monoclinic CaSnO3 (C2/m) was studied in r²SCAN, where its ΔE_f equals -2.35 eV per atom.